{"compound": "InGaSeTe", "space_group": "Fmmm", "method": "DFT (LDA)", "remark": "doubtful: it includes the strain energy of another functional's geometry", "total energy with respect to the Ima2-ordered phase [meV per atom]": 4.691}